{"formula": "Si: the Si(001) surface with 1 Ge and 3 O added, and 1 Si removed, structure 8ddc9d", "xc": "PBEsol", "E − E_start [eV]": -5.38}